Computed values

## O vacancy in the vicinity of the a-SiO2/a-ZrO2 interface, 5.4 Å into the amorphous SiO2 from interface 1, total charge 0, reaction: Si-Si + H2 → Si-H + H-Si
r²SCAN + harmonic transition-state theory results
remark: one path at one site in one model; may include a change elsewhere in the stack; only H's modes are counted; no tunnelling; not checked against measurements
forward H/D kinetic isotope effect at 125 °C: 2.3
forward H/D kinetic isotope effect at 400 °C: 2.1
deuterium kinetic isotope effect (kH/kD) for the backward reaction at 125 °C: 3.2
deuterium kinetic isotope effect (kH/kD) for the backward reaction at 400 °C: 2.1

## •N=Si2 center near the interface of Si4O5N2 on Si(001), 3.7 Å into the amorphous Si4O5N2 from interface 2, total charge 0, reaction: N-H + H′2 → N-H′ + HH′
r²SCAN + harmonic transition-state theory results
remark: one path at one site in one model; only H's modes are counted; no tunnelling; not checked against measurements
forward H/D kinetic isotope effect at 125 °C: 3.3
forward H/D kinetic isotope effect at 400 °C: 2.6
deuterium kinetic isotope effect (kH/kD) for the backward reaction at 125 °C: 3.7
deuterium kinetic isotope effect (kH/kD) for the backward reaction at 400 °C: 2.8

## Ge dangling bond back-bonded to three Ge atoms near the Al2O3/Ge(001) interface, 0.7 Å into the Ge from interface 1, the upper (001) face of Ge against Al2O3, total charge 0, reaction: Ge-H → bare Ge + H in a nearby bond
r²SCAN + harmonic transition-state theory results
remark: one path at one site in one model; the bonds that change differ from those named; may include a change elsewhere in the stack; more than one step, with one saddle converged; only H's modes are counted; no tunnelling; not checked against measurements
forward H/D kinetic isotope effect at 125 °C: 2.2
forward H/D kinetic isotope effect at 400 °C: 1.8
deuterium kinetic isotope effect (kH/kD) for the backward reaction at 125 °C: 2.1
deuterium kinetic isotope effect (kH/kD) for the backward reaction at 400 °C: 1.7

## an O vacancy near the interface of amorphous Al2O3 on β-Ga2O3(-201), 1.1 Å into the amorphous Al2O3 from interface 1, total charge +1, reaction: H in the O vacancy → the vacancy + H on a nearby anion
r²SCAN + harmonic transition-state theory results
remark: one path at one site in one model; only H's modes are counted; no tunnelling; not checked against measurements
forward H/D kinetic isotope effect at 125 °C: 1.8
forward H/D kinetic isotope effect at 400 °C: 1.6

## O vacancy near the interface between amorphous Al2O3 and bixbyite In2O3(001), Al2O3 on top, 7.2 Å into the bixbyite In2O3 from interface 2, total charge +1, reaction: H in the O vacancy → the vacancy + H on a nearby anion
r²SCAN + harmonic transition-state theory results
remark: one path at one site in one model; may include a change elsewhere in the stack; an end point may not be fully relaxed; only H's modes are counted; no tunnelling; not checked against measurements
forward H/D kinetic isotope effect at 125 °C: 1.6
forward H/D kinetic isotope effect at 400 °C: 1.5
deuterium kinetic isotope effect (kH/kD) for the backward reaction at 125 °C: 5.3
deuterium kinetic isotope effect (kH/kD) for the backward reaction at 400 °C: 2.7

## O dangling bond (backed by one Si) near the interface of SiO2 on the polar faces of 4H-SiC, 3.3 Å into the amorphous SiO2 from interface 1, the Si face, (0001), of 4H-SiC against SiO2, total charge 0, reaction: O-H → bare O + H in a nearby bond
r²SCAN + harmonic transition-state theory results
remark: one path at one site in one model; the bonds that change differ from those named; only H's modes are counted; no tunnelling; not checked against measurements
forward H/D kinetic isotope effect at 125 °C: 4.4
forward H/D kinetic isotope effect at 400 °C: 2.6
deuterium kinetic isotope effect (kH/kD) for the backward reaction at 125 °C: 3.7
deuterium kinetic isotope effect (kH/kD) for the backward reaction at 400 °C: 2.3

## O vacancy in the vicinity of the a-InGaZnO4/a-SiO2 interface (model no. 2), 1.8 Å into the amorphous SiO2 from interface 1, total charge 0, reaction: Si-Si + H2 → Si-H + H-Si
r²SCAN + harmonic transition-state theory results
remark: one path at one site in one model; only H's modes are counted; no tunnelling; not checked against measurements
forward H/D kinetic isotope effect at 125 °C: 2.0
forward H/D kinetic isotope effect at 400 °C: 2.0
deuterium kinetic isotope effect (kH/kD) for the backward reaction at 125 °C: 2.8
deuterium kinetic isotope effect (kH/kD) for the backward reaction at 400 °C: 2.0

## O vacancy in the vicinity of the a-In2O3/a-HfO2 interface, 6.5 Å into the amorphous In2O3 from interface 1, total charge +1, reaction: H in the O vacancy → the vacancy + H on a nearby anion
r²SCAN + harmonic transition-state theory results
remark: one path at one site in one model; only H's modes are counted; no tunnelling; not checked against measurements
forward H/D kinetic isotope effect at 125 °C: 1.6
forward H/D kinetic isotope effect at 400 °C: 1.5
deuterium kinetic isotope effect (kH/kD) for the backward reaction at 125 °C: 4.7
deuterium kinetic isotope effect (kH/kD) for the backward reaction at 400 °C: 2.5

## near-interface V_N in a pseudomorphic Al0.25Ga0.75N/GaN(0001) heterostructure, 1.0 Å into the Al0.25Ga0.75N from interface 1, the Ga face, (0001), of GaN against Al0.25Ga0.75N, total charge +2, reaction: H in the N vacancy → the vacancy + H on a nearby anion
r²SCAN + harmonic transition-state theory results
remark: one path at one site in one model; only H's modes are counted; no tunnelling; not checked against measurements
forward H/D kinetic isotope effect at 125 °C: 1.1
forward H/D kinetic isotope effect at 400 °C: 1.3

## SiO2 on pseudomorphic Si0.5Ge0.5(001) with the in-plane lattice constant of Si, Si dangling bond (backed by two Si and one Ge, a model of the Pb1 centre) near the interface, 1.0 Å into the Si0.5Ge0.5 from interface 1, total charge +1, reaction: Si-H + H on an anion → bare Si + H2
r²SCAN + harmonic transition-state theory results
remark: one path at one site in one model; the reactants have a lower arrangement; a lower spin state wasn't relaxed; only H's modes are counted; no tunnelling; the same calculation in HSE06 missed its lab check
forward H/D kinetic isotope effect at 125 °C: 2.8
forward H/D kinetic isotope effect at 400 °C: 1.9

## a Si dangling bond (backed by three N) near the interface of Si3N4 on GaN(1-100), 5.0 Å into the amorphous Si3N4 from interface 2, total charge 0, reaction: Si• + H2 → Si-H + H
r²SCAN + harmonic transition-state theory results
remark: one path at one site in one model; the released atom ends up bonded, not free; an end point may not be fully relaxed; the bonds that change differ from those named; more than one step, with one saddle converged; only H's modes are counted; no tunnelling; not checked against measurements
forward H/D kinetic isotope effect at 125 °C: 5.1
forward H/D kinetic isotope effect at 400 °C: 2.9

## a Si dangling bond (backed by two O and one Si) near the interface of SiO2 on Si(001) (model 2), 0.9 Å into the amorphous SiO2 from interface 1, total charge -1, reaction: Si-H + H in a bond of the channel → bare Si + H2
r²SCAN + harmonic transition-state theory results
remark: one path at one site in one model; the bonds that change differ from those named; an end point may not be fully relaxed; only H's modes are counted; no tunnelling; the same calculation in HSE06 missed its lab check
forward H/D kinetic isotope effect at 125 °C: 2.5
forward H/D kinetic isotope effect at 400 °C: 1.8
deuterium kinetic isotope effect (kH/kD) for the backward reaction at 125 °C: 3.1
deuterium kinetic isotope effect (kH/kD) for the backward reaction at 400 °C: 2.3

## O vacancy near the interface of amorphous SiO2 on rutile SnO2(101), 0.3 Å into the rutile SnO2 from interface 1, total charge +1, reaction: H in the O vacancy → the vacancy + H on a nearby anion
r²SCAN + harmonic transition-state theory results
remark: one path at one site in one model; only H's modes are counted; no tunnelling; not checked against measurements
forward H/D kinetic isotope effect at 125 °C: 1.8
forward H/D kinetic isotope effect at 400 °C: 1.5

## As DB (AsGaIn back-bonded) near Al2O3/In0.5Ga0.5As(001) with As termination, 1.4 Å into the In0.5Ga0.5As from interface 2, the lower As-terminated (001) face of In0.5Ga0.5As against Al2O3, total charge 0, reaction: among the atoms of As• + HF, a step that breaks As-H and forms As-H
r²SCAN + harmonic transition-state theory results
remark: one path at one site in one model; a more direct path may be much lower; more than one step, with one saddle converged; only H's modes are counted; no tunnelling; not checked against measurements
forward H/D kinetic isotope effect at 125 °C: 2.8
forward H/D kinetic isotope effect at 400 °C: 2.0

## HfO2/SiO2 on Si(110), Si dangling bond (backed by three Si, a centre of the Pb family) near the interface, 0.7 Å into the Si from interface 1, the upper (110) face of Si against SiO2, total charge 0, reaction: Si• + H2 → Si-H + H
r²SCAN + harmonic transition-state theory results
remark: one path at one site in one model; a doubtful saddle; no saddle lies above both ends; only H's modes are counted; no tunnelling; the same calculation in HSE06 missed its lab check
forward H/D kinetic isotope effect at 125 °C: 4.3
forward H/D kinetic isotope effect at 400 °C: 2.7

## O vacancy in the vicinity of the a-SiO2/a-HfO2 interface, 2.7 Å into the amorphous HfO2 from interface 1, total charge 0, reaction: the O vacancy + H2 → 2 H on its cations
r²SCAN + harmonic transition-state theory results
remark: one path at one site in one model; only H's modes are counted, with one too many at the saddle; no tunnelling; not checked against measurements
forward H/D kinetic isotope effect at 125 °C: 1.5
forward H/D kinetic isotope effect at 400 °C: 1.3
deuterium kinetic isotope effect (kH/kD) for the backward reaction at 125 °C: 1.0
deuterium kinetic isotope effect (kH/kD) for the backward reaction at 400 °C: 0.9